| Formula | Case | Method | Remark | Initial-state chemical shift of the Ga 1s binding energy from its mean in the defect-free film [eV] | Initial-state Ga 1s core-level shift (CLS) from the same atom's binding energy in the pristine structure [eV] |
|---|---|---|---|---|---|
| low-density a-InGaZnO$_{4}$ (ρ = 4.75 g/cm³) | Ga atom (bonded to 4 O; 3.26 Å from the defect) at interstitial H (charge +1; as a hydroxyl; nearest metals Zn at 2.4 Å, In at 2.5 Å, Zn at 2.6 Å, Ga at 3.3 Å and Ga at 3.7 Å) | r2SCAN meta-GGA | not checked against measurements; a learned potential made the glass; without the cell's charged background, about 0.2 eV higher per unit of positive charge; with the core hole its sign may differ | -0.21 | 0.05 |